Simulation summary

compound & space group & case & measured & theory & remark & work function [eV] \\
\hline
Mo5Si3 (pentamolybdenum trisilicide) & #140 & (110) face, outer planes as cut: Mo2/Si/Mo2/Mo2Si2 at depths of 0.0/0.1/1.0/2.4 Å, axes: 9.7 × 9.7 × 4.9 Å & - & r2SCAN+rVV10//rev-vdW-DF2 & not checked against measurements & 4.57 \\
Mo (molybdenum) & #229 & (320) face, non-reconstructed, misoriented from the (110) plane & Mo (bcc, Im-3m): work function = 4.3 eV (approximate) & LDA on rescaled PBEsol geometries & not checked against measurements & 4.59 \\
Rh (rhodium metal) & #225 & (3 -1 1) face, non-reconstructed, misoriented from the (100) plane & - & PBEsol & not checked against measurements & 4.91 \\
CoSi2 & Fm-3m & (311) surface, outer planes as cut: Co/Si/Si/Co at depths of 0.0/0.4/1.2/1.6 Å & CoSi2 (Fm-3m): work function = 4.4 eV & rev-vdW-DF2 & not checked against measurements & 4.35 \\